First-principles data

When hexagonal ErPtAs (P63/mmc) is calculated with r2SCAN, the volume-normalized absorption cross section of a small nanosphere in water (400–700 nm) is 16 μm²/μm³ and the volume-normalized absorption cross section of a small nanosphere in water (700–1350 nm) is 6.0 μm²/μm³.
We ran r2SCAN on LaVON (P4/nmm) and found that its volume-normalized absorption cross section of a small nanosphere in water (400–700 nm) is 27 μm²/μm³ and its volume-normalized absorption cross section of a small nanosphere in water (700–1350 nm) is 8.7 μm²/μm³.
We ran r2SCAN on tetragonal Sc5Ni2Ru (I4/mcm) and found that its volume-normalized absorption cross section of a small nanosphere in water (400–700 nm) is 13 μm²/μm³ and its volume-normalized absorption cross section of a small nanosphere in water (700–1350 nm) is 5.6 μm²/μm³.
We ran r2SCAN on rhombohedral YAu4Zn2Al (R-3m) and found that its volume-normalized absorption cross section of a small nanosphere in water (400–700 nm) is 17 μm²/μm³ and its volume-normalized absorption cross section of a small nanosphere in water (700–1350 nm) is 2.9 μm²/μm³.
We ran r2SCAN on tetragonal CeOsSi3 (I4mm) and found that its volume-normalized absorption cross section of a small nanosphere in water (400–700 nm) is 12 μm²/μm³ and its volume-normalized absorption cross section of a small nanosphere in water (700–1350 nm) is 4.2 μm²/μm³.
When monoclinic Pd8In2Sb (C2/m) is calculated with r2SCAN, the volume-normalized absorption cross section of a small nanosphere in water (400–700 nm) is 23 μm²/μm³ and the volume-normalized absorption cross section of a small nanosphere in water (700–1350 nm) is 5.8 μm²/μm³.
When monoclinic MgSi (P21/m) is calculated with r2SCAN, the volume-normalized absorption cross section of a small nanosphere in water (400–700 nm) is 7.4 μm²/μm³ and the volume-normalized absorption cross section of a small nanosphere in water (700–1350 nm) is 3.6 μm²/μm³.
When tetragonal HfCrIr2 (P4/mmm) is calculated with r2SCAN, the volume-normalized absorption cross section of a small nanosphere in water (400–700 nm) is 10 μm²/μm³ and the volume-normalized absorption cross section of a small nanosphere in water (700–1350 nm) is 4.5 μm²/μm³.